First-principles data

crystal, space group, system, functional, remark, result
hexagonal Na₂CdSn, No. 194, crystal structure from r2SCAN, LAK + Boltzmann transport with a constant mean free path, "the same calculation in r2SCAN missed its lab check; its Fermi surface is small, so slight doping could change this greatly; so anisotropic that a polycrystal's value can lie far from the mean", "normal Hall coefficient at 295 K (low field along a, negative for n-type conduction) -475 ×10⁻¹⁰ m³/C; low-field ordinary Hall coefficient RH at 295 K for B ∥ c 449 ×10⁻¹⁰ m³/C; directional mean of the ordinary Hall coefficient for ωcτ ≪ 1 at 295 K (RH < 0 for electrons) -167 ×10⁻¹⁰ m³/C"
ionization equilibrium C₃H₄O₄ ⇌ H⁺ + C₃H₃O₄⁻ (aqueous), -, "ligand, in any protonation state: malonate", ωB97M-V/SMD//B3LYP-D4 with 12 explicit outer waters, the method's mean absolute error on like measurements is 1.1 log units; a structure keeps a stray imaginary mode, −log Ka at 25 °C 2.0; standard reaction free energy ΔG° at 25 °C 11.5 kJ/mol
uncovered (111) face of iridium, -, "Mo atom (bonded to 2 O and 2 Cl, and to 2 Ir of the surface) of intact adsorbed MoO2Cl2, surface coverage 0.98 nm⁻²", r2SCAN+rVV10, "partly dissociated, with a bond stretched by over 18%; at best metastable, as a reacted form is lower", shortest Mo–O bond length 1.68 Å; maximum bond distance r_max(Mo–O) 1.80 Å; shortest Mo–Cl bond length 2.42 Å; maximum bond distance r_max(Mo–Cl) 2.72 Å; shortest Mo–Ir bond length to the surface 2.45 Å; max. Mo-Ir bond length (adsorbate-substrate) 3.03 Å
reaction Ru(chd)(CO)3* → Ru(cyclo[CH2CHCHCHCHCH])(CO)3* + H* on Ru(0001) precovered with 10.1 O per nm², -, "1.59 nm² cell, chd: 1,3-cyclohexadiene", optB88-vdW//rev-vdW-DF2, this method puts whole depositions too far uphill, ΔE_rxn (species adsorbed separately) -0.04 eV
VSi2, P6222, "randomly placed Si vacancies, 12.2 per 100 lattice sites, or 18% of the Si sites", r2SCAN on PBEsol geometries, "the lattice partly rebuilt itself on relaxing; a cell changed shape, which a film might not allow", DOS at EF 0.55 states/(eV atom)
O-site vacancy in 2:1 In:Ga amorphous oxide (cation atomic ratio), -, "structure 4, 180 atoms per cell", HISS, a learned potential made the glass; not checked against measurements, "trap depth below EC of the (+2/0) level, with the energetically preferred site taken for each charge -0.39 eV"
gas-phase dissociative ionization e⁻ + InMe(NMe2) → InMe + NMe2⁺ + 2 e⁻, -, -, CCSD(T)//ωB97X-D3(BJ), "not checked against measurements; a ground state's spin is unsure; the ion is taken intact, though it has a lower isomer", thermochemical threshold at 0 K 10.02 eV
"hydrogenated amorphous silicon carbide (a-SiC:H, 42 at.% H, Si₄₀C₄₄H₆₀ cell)", -, "reaction Si-H + H2O → Si-OH + H2 of one molecule with one Si-H bond, at the bond giving the lowest saddle point located", rev-vdW-DF2 on r2SCAN+rVV10 geometries, "barely checked against measurements; the glass is a bond-switching model; probably about 0.2 eV too low, to judge by coupled cluster on molecules", Ea (from the molecule's lowest state next to the bond) 1.35 eV